Y3Sc2Ga3O12 (Ia-3d) was studied in r2SCAN, where its energy spacing of the two uppermost valence bands equals 0.00 eV.
Within r2SCAN, RuMg$_2$Sc (P4mm) is found to have a CIELAB lightness L* of 75, a redness (a*) of 0.00, a b* of -8 and a metric chroma C*$_{ab}$ of 8.
Bi$_3$Pd$_2$ (R$\bar{3}$c) was studied in r2SCAN+rVV10, where its per-atom electron population of the occupied Pd(4d) states equals 9.3, its normalized first moment of the occupied Pd 4d projected density of states about E$_F$ equals -3.40 eV, its per-atom electron population of the occupied Bi(6s) states equals 1.8, its normalized first moment of the occupied Bi 6s projected density of states about E$_F$ equals -11.01 eV, its per-atom electron population of the occupied Bi(6p) states equals 3.1 and its normalized first moment of the occupied Bi 6p projected density of states about E$_F$ equals -2.94 eV.
Within r2SCAN, MgAl2Si6O16 (P1) is found to have an elastic constant C$_{24}$ of 18.0 GPa, an elastic constant C$_{25}$ of 4.5 GPa, an elastic constant C$_{26}$ of -1.7 GPa, an elastic constant C$_{34}$ of 18.3 GPa, an elastic constant C$_{35}$ of 6.6 GPa and an elastic constant C$_{36}$ of -0.2 GPa.
ZnFeO(BO3) (Pmc21) was studied in r2SCAN+U, where its elastic constant C$_{11}$ equals 229 GPa, its elastic constant C$_{12}$ equals 117 GPa, its elastic constant C$_{13}$ equals 100 GPa, its elastic constant C$_{22}$ equals 343 GPa, its elastic constant C$_{23}$ equals 132 GPa and its elastic constant C$_{33}$ equals 299 GPa.
Within r2SCAN, tetragonal DyCu₂Si₂ (I4/mmm, tetragonal) is found to have a per-atom electron population of the occupied Dy(5d) states of 2.4, a normalized first moment of the occupied Dy 5d projected density of states about E$_F$ of -3.05 eV, a per-atom electron population of the occupied Cu(3d) states of 9.7, a normalized first moment of the occupied Cu 3d projected density of states about E$_F$ of -3.92 eV, a per-atom electron population of the occupied Si(3p) states of 3.2 and a normalized first moment of the occupied Si 3p projected density of states about E$_F$ of -3.73 eV.
Within r2SCAN, Ir$_6$CrV (P$\bar{6}$m2) is found to have an ω$_p$ of 4.25 eV, a v$_F$,rms of 4.06 ×10⁵ m/s, a ρλ of 11.9 ×10⁻¹⁶ Ω m², an ω$_p$,min of 3.55 eV, a maximum plasma energy ħω_p of 4.56 eV and a best-axis ρλ of 10.7 ×10⁻¹⁶ Ω m².
Fe$_7$B$_3$ (P6$_3$mc) was studied in r2SCAN, where its closest Fe–B contact distance equals 2.05 angstrom.
Within r2SCAN+U, SrCdMnF6 (P42nm) is found to have a valence-band effective DOS at 300 K of 1.1e+21 per cm³, a separation of the two highest valence bands in the VBM spin channel of 0.00 eV and an energy separation between the spin-up and spin-down valence-band maxima of 2.60 eV.
Mn$_3$CdCl$_8$ (R$\bar{3}$m) was studied in r2SCAN+U+rVV10, where its separation of the two highest valence bands in the VBM spin channel equals 0.00 eV.
Sc$_6$AsP$_2$S$_3$ (C2/m) was studied in r2SCAN, where its per-atom electron population of the occupied Sc(3d) states equals 1.9, its normalized first moment of the occupied Sc 3d projected density of states about E$_F$ equals -3.50 eV, its per-atom electron population of the occupied As(4s) states equals 1.6, its normalized first moment of the occupied As 4s projected density of states about E$_F$ equals -11.64 eV, its per-atom electron population of the occupied As(4p) states equals 4.1 and its normalized first moment of the occupied As 4p projected density of states about E$_F$ equals -3.40 eV.
PdNiCo$_2$ (P4/nmm) was studied in r2SCAN, where its ω$_p$ equals 6.35 eV, its v$_F$,rms equals 4.85 ×10⁵ m/s, its ρλ equals 7.75 ×10⁻¹⁶ Ω m², its ω$_p$,min equals 5.59 eV, its maximum plasma energy ħω_p equals 6.70 eV and its best-axis ρλ equals 6.27 ×10⁻¹⁶ Ω m².
ZnCdAg$_2$F$_8$ (P$\bar{1}$) was studied in r2SCAN, where its theoretical E$_g$ equals 0.98 eV.
Within r2SCAN+rVV10, monoclinic CrTaTe₄ (C2/m, monoclinic) is found to have a maximum local spin magnetic moment μ$_{spin}$ within a sphere of 3.00 Bohr magnetons.
AlAg$_3$F$_8$ (P1) was studied in HSE06, where its theoretical E$_g$ equals 0.46 eV.
NbCu$_2$AgSe$_4$ (P$\bar{4}$2m) was studied in HSE06, where its theoretical E$_g$ equals 2.02 eV.
SnAgPd$_2$ (Fm$\bar{3}$m) was studied in r2SCAN, where its CIELAB lightness L* equals 75, its redness (a*) equals 1, its b* equals 20 and its metric chroma C*$_{ab}$ equals 20.
tetragonal SmAu₂Si₂ (I4/mmm, tetragonal) was studied in r2SCAN, where its total DOS at the Fermi energy calculated with SOC equals 0.24 per eV per atom.
Within HSE06, ScAgTe$_2$ (R3m) is found to have a theoretical smallest direct band-gap energy E$_g$,dir of 1.81 eV, a theoretical SOC-corrected band gap of 0.62 eV and a theoretical smallest direct gap including spin–orbit coupling (SOC) of 1.49 eV.
ZrAgZnIn (Pmmm) was studied in r2SCAN, where its formation energy per atom equals -0.21 eV atom⁻¹.
Within r2SCAN, Pd6InTe2 (P-62m) (remark: metallic, and in good metals electrons carry most of the heat) is found to have a B/G ratio of 7.41, a longitudinal sound velocity of 3.77 km/s, a transverse acoustic velocity of 1.28 km/s, a Debye velocity of 1.45 km/s, a θ$_D$ of 165 K and an amorphous limit of the lattice thermal conductivity of 0.51 W m-1 K-1.
Within r2SCAN, AlInPd$_2$Ni$_2$Hf$_2$ (P$\bar{4}$m2) is found to have a reflectivity at 450 nm of 41 %, a reflectivity at 550 nm of 42 %, a reflectivity at 633 nm of 42 % and a reflectivity at 650 nm of 42 %.
Sn$_7$Ag$_2$Sr$_3$ (P2/m) was studied in r2SCAN, where its C$_{abs}$/V of a small sphere in water (400–700 nm) equals 19 μm²/μm³ and its C$_{abs}$/V of a small sphere in water (700–1350 nm) equals 4.0 μm²/μm³.
ReLiNa$_2$K$_2$O$_6$ (C2/m) was studied in r2SCAN, where its per-atom electron population of the occupied K(3p) states equals 5.9, its band center ε_3p − E$_{VBM}$ of occupied K states equals -11.83 eV, its per-atom electron population of the occupied Re(5d) states equals 3.8, its band center ε_5d − E$_{VBM}$ of occupied Re states equals -4.49 eV, its per-atom electron population of the occupied O(2p) states equals 5.0 and its band center ε_2p − E$_{VBM}$ of occupied O states equals -1.76 eV.
Within r2SCAN+rVV10, FeNiSe$_2$ (P$\bar{4}$m2) is found to have an ω$_p$ of 1.72 eV, a v$_F$,rms of 1.68 ×10⁵ m/s, a ρλ of 31.8 ×10⁻¹⁶ Ω m², an ω$_p$,min of 0.60 eV, a maximum plasma energy ħω_p of 2.06 eV and a best-axis ρλ of 22.5 ×10⁻¹⁶ Ω m².
Na2CrH2F8 (C2/m) was studied in r2SCAN+U, where its avg. Bader vol. (Na) equals 8.1 Å³, its avg. Bader vol. (Cr) equals 6.4 Å³, its avg. Bader vol. (H) equals 0.9 Å³ and its avg. Bader vol. (F) equals 14.6 Å³.
Within r2SCAN, ScTaB4 (Immm) is found to have a shear modulus of 257 GPa, a modulus of elasticity of 580 GPa, a lateral contraction ratio ν of 0.13, a mass density of 7.96 g/cm^3, a modulus of hydrostatic compression of 258 GPa and a universal anisotropic index of 0.15.
SnRhSr$_2$O$_6$ (P2$_1$/c) was studied in r2SCAN, where its hole effective mass along [010] equals 4.3 mₑ, its effective mass of holes at 6° to the c-axis equals 4.5 mₑ and its effective mass of holes at 6° to the bc-plane normal equals 10 mₑ.
Within r2SCAN, Ni$_2$LaCaSb$_2$ (P6$_3$/mmc) is found to have a spectral extent of optical hyperbolicity of 0.07 eV and an average imaginary part of the interband relative permittivity (800–2500 nm) of 20.
Within r2SCAN+rVV10, Y2Te (C2/m) is found to have an ω$_p$ of 1.39 eV, a v$_F$,rms of 1.85 ×10⁵ m/s, a ρλ of 55.2 ×10⁻¹⁶ Ω m², an ω$_p$,min of 1.03 eV, a maximum plasma energy ħω_p of 1.83 eV and a best-axis ρλ of 38.5 ×10⁻¹⁶ Ω m².
NpOF$_3$ (C2/m) was studied in r2SCAN+rVV10, where its density of states effective mass for electrons equals 18 mₑ, its effective density of states at the conduction band edge at 300 K equals 1.9e+21 per cm³, its CB1–CB2 separation within the CBM spin channel equals 0.06 eV, its separation between E$_c$↑ and E$_c$↓ equals 0.50 eV, its hole effective mass equals 13 mₑ and its valence-band density-of-states effective mass equals 8.5 mₑ.
Within r2SCAN, Zn$_2$PbRb$_3$F$_9$ (P$\bar{3}$m1) is found to have an electron mass m* in the basal (ab) plane of 0.51 mₑ and an electron effective mass along c of 0.59 mₑ.